Simulation summary

Mo in Im-3m, randomly placed Ar atoms on Mo sites, 6.0 per 100 lattice sites by DFT (PBEsol) => typical dNN(Ar–Ar) 2.98 Å, typical nearest-neighbor distance from Ar to Mo 2.61 Å, typical dNN(Mo–Mo) 2.65 Å